Crystal & Space group & Theory & Mean density of states in a window of roughly ±0.4 eV centred on E$_F$ [states/eV per atom] \\
\hline
scandium monoselenide & P6$_3$/mmc & vdW-DF-C09 & 0.695 \\
PdGaO$_2$ & R-3m & LDA (VWN) & 0.196 \\